(101) surface of α-cristobalite SiO₂ with 4.9 Q³ silanols per nm², reaction O-Zr(C5H5)(OH)2* + H2O → O-Zr(OH)3* + CpH (co-reactant's ligand exchange; following O-H* + ZrCp(NMe2)3 → O-Zr(C5H5)(NMe2)2* + HNMe2 and then O-Zr(C5H5)(NMe2)2* + H2O → O-Zr(C5H5)(NMe2)(OH)* + HNMe2 and then O-Zr(C5H5)(NMe2)(OH)* + H2O → O-Zr(C5H5)(OH)2* + HNMe2; the grafted Zr is bonded to one O of the surface), 1.63 nm² cell by r2SCAN+rVV10 => Hirshfeld charge Q_Hirsh (reacting O, TS) -0.32 e, Hirshfeld charge Q_Hirsh (reacting H, TS) 0.07 e, slab HOMO energy vs. vacuum after reaction (any gas-phase product removed) -7.62 eV, slab LUMO energy relative to vacuum after the reaction step (any gaseous product removed) -1.60 eV, change in slab dipole per cell along the outward normal from before to after the step, once any volatile product has left -0.34 e Å
bare anatase TiO₂(101), reaction Si2Cl6 → SiCl3* + SiCl3* (dissociative adsorption; SiCl3 = trichlorosilyl), 1.16 nm² cell by r2SCAN+rVV10 => Hirshfeld charge Q_Hirsh (reacting O, TS) -0.40 e, outward dipole moment change of the cell, from the pre-step surface to the adsorbed products -0.40 e Å